Calculated properties

Calculations on As on Si's site next to Zn on Si's site in diamond cubic Si (Fd-3m) (charge +1, spin 1, about C3v symmetry, nucleus: Si with 4 Si at 2.35 to 2.36 Å, 5.95 Å from the atom with the most spin, mean of 3 alike) with PBEsol on HSE06 geometries (remark: the ground state is unsure; probably depends on the cell's size) yield a net unpaired spin inside the atomic Voronoi polyhedron of 0.021 electrons.